First-principles data

formula & symmetry & case & theory & remark & result \\
\hline
the reaction CH3CH2I* → CH2CH2I* + H* on Ru(0001) precovered with 1.9 (MeCp) per nm² & - & 1.59 nm² cell & RPBE//rev-vdW-DF2 & not checked against measurements; an adsorbed state may be short-lived & energy change of the surface reaction, each species adsorbed on its own 0.46 eV \\
TS2 of the aqueous Ti(OH)$_3$-OTi(OH)$_3$ + F⁻ reaction (Ti–O cleavage, cluster model of TiO$_2$) & - & 6 further explicit waters, etchant at 1 mol/L, a path on which the metal first binds the new group; at this point: Ti-O breaks & B3LYP-D4/C-PCM & - & titanium–oxygen separation along the bond to the leaving group 2.793 Å; absolute value of the imaginary frequency 78 1/cm \\
Y,V-codoped polar orthorhombic HfO$_2$ (Pca2₁) with 6.25% Y and 6.25% V on the cation sites & - & stress-free, one quasi-random Hf28Y2V2O64 cell, single domain, axis 1 the long one and 3 along the polarization as counted from fluorite & hybrid DFT (HSE06) & not checked against measurements & piezoelectric modulus d$_{31}$ -12.1 pm/V; piezoelectric modulus d$_{32}$ -2.5 pm/V; piezoelectric modulus d$_{15}$ -12.2 pm/V; piezoelectric modulus d$_{24}$ 9.5 pm/V \\
the gas-phase oxidative addition MoI4 + N2H4 → Mo(NH2)2I4 & - & - & PBE0-D3(BJ)//ωB97X-D3(BJ) & the same calculation in ωB97M-V missed its lab check on activation energies; a lower saddle may exist & ΔH$_{TS}$ (T = 298 K, triplet, step 2/2, rel. to separated reactants) 56.0 kJ/mol \\
bare WC(0001), ending in W & - & ordered monolayer of the carboxylic acid C19H38O2 (R-COOH → RCOO* + ½ H2, R = octadecyl), 5.47 molecules per nm², 2 per cell & rev-vdW-DF2 & this kind of calculation missed its lab check; a carboxylate has bent over, and binds through its carbon too & monolayer thickness d between the uppermost atoms of the uncoated substrate and of the molecules, neglecting H 22.6 Å \\
Al$_2$O$_3$/Ge(001) interface & - & O atom (bonded to 4 Al at 1.79 to 2.08 Å; 2.5 Å from the defect's centre; 2.9 Å into the amorphous Al2O3 from the interface) at an O vacancy (charge +2; 3.5 Å into the amorphous Al2O3 from the interface) in a stack & hybrid DFT (HSE06) & one small model of the interface; includes a wider rearrangement of the stack & oxygen partial atomic charge (IAO scheme, ground state) -0.90 e \\
one Br atom on free-standing graphene with a divacancy whose 4 rim atoms each carry one H & - & at the transition state for passing through & r2SCAN+rVV10 & - & total m$_{spin}$ 0.00 μ_B \\
reaction SiH(CH3)3* → SiH(CH3)2* + CH3* on Ir(111) precovered with 1.9 hfac per nm² & - & 1.61 nm² cell, hfac: hexafluoroacetylacetonate & harmonic transition-state theory on optB88-vdW//rev-vdW-DF2 & the same calculation in rev-vdW-DF2 missed its lab check on clean surfaces' barriers; the barrier may be too high, as the path starts above the reactants' lowest state; may be too fast, as any rise to the separated fragments isn't counted; further bonds break past the saddle & log₁₀ of the forward rate constant k$_f$ (s⁻¹) at 200 °C -4.5; log₁₀ of the forward rate constant k$_f$ (s⁻¹) at 300 °C -1.2; log₁₀ of the forward rate constant k$_f$ (s⁻¹) at 400 °C 1.1; log10 of the probability of reaction per impinging gas molecule at 300 °C, provided the layer does not block it -12.9 \\
hydroxylated ($\bar{1}$11) face of monoclinic-phase HfO$_2$ bearing 2.3 terminal and 2.3 bridging OH groups per square nanometer & - & O atom (bonded to C; one of 3 alike) of intact adsorbed dicobalt hexacarbonyl tert-butylacetylene, coverage 0.76 per nm² & r2SCAN ΔSCF on r2SCAN+rVV10 geometries & its lab check passed, but had no case like this; less sure, as electrons probably drifted into a level that the hole pulls down & binding energy E$_b$ of the oxygen 1s level with respect to the vacuum level of the surface without adsorbates (calibrated to one measured line) 539.30 eV; XPS chemical shift of O 1s from the substrate component 4.10 eV; final-state component of the O 1s CLS (referenced to the substrate line) 0.82 eV \\
beta-Ga$_2$O$_3$ & C2/m, monoclinic & titanium substituting for gallium (Ti$_{\mathrm{Ga}}$), charge 0, spin 1/2, on the Ga site with 6 O at a mean 2.00 Å, about Cs symmetry, nucleus: Ga with 4 O at 1.82 to 1.86 Å, 3.32 Å from the atom with the most spin, mean of 2 alike & r2SCAN on HSE06 geometries & rough, as it's sensitive to the k-mesh; the isotropic part lacks core polarization; in a test radical the isotropic part was over 25% off the all-electron value & isotropic hyperfine parameter a(⁶⁹Ga) 44.1 MHz; b(⁶⁹Ga) (axial hf term, A∥ = a + 2b) 1.29 MHz \\
single Cl-for-O substitution in an amorphous oxide with cation composition In:Ga:Zn = 3:1:1 & - & mean over sites & HSE06 (relaxed in HSE06) & a learned potential made the glass; not checked against measurements; some sites trap no further electrons; some of its traps are shallow in r2SCAN, and may ionise in a larger cell & (−/+) charge transition level below the CBM -1.09 eV \\
gaseous SiHFCl2 & - & name: dichlorofluorosilane & binary-encounter-Bethe (BEB) theory on G0W0 levels//ωB97X-D3(BJ) & not checked against measurements & total ionization cross section at an incident electron energy of 15 eV 0.792 Å²; total ionization cross section at an incident electron energy of 20 eV 3.05 Å²; total ionization cross section at an incident electron energy of 30 eV 6.51 Å²; total ionization cross section at an incident electron energy of 50 eV 9.49 Å²; total ionization cross section at an incident electron energy of 70 eV 10.2 Å²; total ionization cross section at an incident electron energy of 100 eV 10.0 Å² \\
Ta(110) with its terrace covered by 4.9 Cl per nm² & - & etch step *TaCl2 + *Cl → TaCl3(g) (the Ta is an adatom, and takes Cl from the terrace), 1.23 nm² cell & transition-state theory on RPBE//r2SCAN+rVV10 & not checked against measurements; a higher saddle may lie on the way; the products lie above the transition state & log10 of the rate constant for crossing the barrier (in s⁻¹) at 25 °C 1.1; log10 of the rate constant for crossing the barrier (in s⁻¹) at 250 °C 6.0; log10 of the rate constant for crossing the barrier (in s⁻¹) at 600 °C 8.6 \\
amorphous Ta$_2$O$_5$ with an areal OH density of 4.7 groups/nm² & - & reaction O-Ta(NtBu)(NEt2)2* + H2O → O-Ta(NtBu)(NEt2)(OH)* + HNEt2 (co-reactant's ligand exchange; following O-H* + Ta(NtBu)(NEt2)3 → O-Ta(NtBu)(NEt2)2* + HNEt2; the grafted Ta is bonded to one O of the surface), 1.27 nm² cell & r2SCAN+rVV10 & one patch of a glass that a learned potential made; the starting surface has a lower form & transition-state interatomic distance of the H–N bond made in the reaction 1.39 Å; transition-state interatomic distance of the Ta–O bond made in the reaction 2.18 Å; transition-state interatomic distance of the O–H bond broken in the reaction 1.14 Å; transition-state interatomic distance of the Ta–N bond broken in the reaction 2.17 Å; lower bound on the imaginary frequency of the transition state 882 1/cm \\
slab of Ge(100)-(2×1) with one OH and one H bonded to every dimer, OH lining one side of the row and H the other & - & etch step (*Ge)2(*GeH)Ge(OH) + H2O(g) → (*Ge)(*GeH)Ge(OH)2 + *GeH (H2O breaking the Ge-Ge back bond), at the Ge that starts bonded to O at 1.80, Ge at 2.44, Ge at 2.45 and Ge at 2.52 Å, whose 2.45 Å bond breaks, 1.28 nm² cell & rev-vdW-DF2//r2SCAN+rVV10 & not checked against measurements & adsorption energy E$_{ads}$ before reaction (negative = exothermic) -0.69 eV; energy of reaction (infinitely separated reactants to product) 0.20 eV \\
amorphous Ga-Zn oxide (Ga:Zn = 1:2) & - & O atom (neighbours Ga at 1.86 Å (which has 4 O), Zn at 2.02 Å (3 O), Zn at 2.03 Å (5 O), Zn at 2.15 Å (4 O); 2.67 Å from the defect) at an O vacancy (charge 0; the missing O was bonded to 1 Ga and 3 Zn; nearest metals Zn at 1.5 Å, Ga at 1.7 Å, Zn at 2.2 Å, Zn at 2.2 Å and Zn at 3.3 Å) & DFT (r2SCAN) & not checked against measurements; a learned potential made the glass; with the core hole its sign may differ & initial-state chemical shift of the O 1s binding energy from its mean in the defect-free film -0.09 eV; O 1s binding energy shift without final-state effects, relative to the same atom in the absence of the defect 0.32 eV \\
NbC & Fm$\bar{3}$m, cubic & vanadium substituting for niobium & optB86b-vdW on r2SCAN geometries & not checked against measurements & defect formation energy of dissolved V, chemical potentials fixed by bulk V and bulk Nb 0.61 eV \\
the aqueous cleavage of the Si-N bond of SiF3-N(SiH3)2 (a cluster model of silicon nitride) by HF2⁻ & - & 2 further explicit waters, etchant at 1 mol/L, associative path & r2SCAN-D4/SMD//B3LYP-D4 & this method missed its lab check & ΔG(separated reactants → adduct IM3) at 25 °C -67.1 kJ/mol; Gibbs free energy of the fourth transition state (Si-N bond cleavage) relative to the separated reactants at 25 °C -56.4 kJ/mol; ΔG(separated reactants → product complex) at 25 °C -78.9 kJ/mol \\
Ti$_{36}$Al$_{24}$N$_{40}$ with an amorphous structure & - & melt-quenched & DFT-PBEsol & a learned potential made the glass & electronic DOS N(ε$_F$) per atom 0.43 states/(eV atom) \\
bare (100) surface of TiN & - & ordered monolayer of the thiol C12H23F3S (R-SH → RS* + ½ H2, R = 12,12,12-trifluorododecyl), 4.48 molecules per nm², 2 per cell & r2SCAN+rVV10 on rev-vdW-DF2 geometries & not checked against measurements & SAM formation energy per molecule vs the unfunctionalized surface and gas-phase precursor (negative if exothermic) -2.34 eV; WF of the uncoated surface 2.78 eV \\
alpha-Al$_2$O$_3$ & R$\bar{3}$c, rhombohedral & rhenium substituting for aluminum (Re$_{\mathrm{Al}}$), in its lowest form at each charge & DD-r2SCAN & not checked against measurements & (−/0) charge transition level above the VBM 7.24 eV; pressure coefficient of ε(0/-1) − E$_V$ 10 meV/GPa; ∂(E$_{CBM}$ − ε(0/-1))/∂P 40 meV/GPa \\
wurtzite AlN with Li on 12.5% of the cation sites and Hf on 25% of the cation sites & - & stress-free, one quasi-random Al30Hf12Li6N48 cell, uniform polarization reversal through the layered hexagonal structure & DFT (LDA) & the same calculation in r2SCAN+rVV10 missed its lab check; real films switch at far lower fields & intrinsic coercive field from the maximum slope of the switching path, forward 3.3 MV/cm; intrinsic coercive field from the maximum slope of the switching path, backward 3.9 MV/cm \\
*(CH3)2NNH2 → *CH3N(CH2)NH2 + *H on Mo(110) predosed with iodine to 5.3 atoms nm⁻² & - & periodic surface cell of 1.12 square nanometres & harmonic transition-state theory on RPBE//rev-vdW-DF2 & the barrier may be too high, as the path starts above the reactants' lowest state; any barrier to entering the layer is left out; may be too fast, as any rise to the separated fragments isn't counted & log10 of the probability of reaction per impinging gas molecule at 300 °C, provided the layer does not block it -19.5 \\
ZrC & Fm$\bar{3}$m, cubic & interstitial iridium atom (Ir$_{\mathrm{i}}$) & optB86b-vdW on r2SCAN geometries & not checked against measurements; it pushes an atom of C off its site & Ir defect formation energy (reference: elemental bulk Ir) 7.05 eV \\